{"compound": "(100)-oriented Si0.5Ge0.5 with a 2×1 surface whose dimer atoms each carry one Cl", "system": "etch step (*Si)GeCl3 → *SiCl + GeCl2(g) (GeCl2 leaving; once the site has reacted with 2 Cl2), at the Ge that starts bonded to Cl at 2.18, Cl at 2.18, Cl at 2.20, Cl at 2.77 and Si at 2.53 Å, whose 2.18 Å bond breaks, whose 2.53 Å bond breaks, 1.22 nm² cell", "method": "r2SCAN+rVV10", "remark": "includes the strain of a crowded layer; one random arrangement of the alloy", "Si-Cl distance at the transition state (a bond that the reaction forms) [Å]": 2.43, "germanium–chlorine separation in the transition state for the bond that breaks [Å]": 2.62, "germanium–silicon separation in the transition state for the bond that breaks [Å]": 2.54}
{"compound": "α-cristobalite SiO2(101) with 4.9 NH2 per nm²", "system": "etch step (*O)3SiF + HCl(g) → (*O)2SiClF + *OH (HCl breaking the Si-O back bond), 1.63 nm² cell", "method": "r2SCAN+rVV10", "remark": "the surface is metastable, as it has a lower form", "Si-Cl distance at the transition state (a bond that the reaction forms) [Å]": 2.21, "O-H distance at the transition state (a bond that the reaction forms) [Å]": 0.98, "chlorine–hydrogen separation in the transition state for the bond that breaks [Å]": 2.21, "silicon–oxygen separation in the transition state for the bond that breaks [Å]": 1.93}